First-principles data

cubic I$_6$Na$_2$Pt [Fm$\bar{3}$m] was studied in DFT-PBE (remark: doubtful: the gap is so narrow that the bands may be inverted), where its directional harmonic mean hole mass ⟨1/m$_h$*⟩⁻¹ equals 0.817 m₀.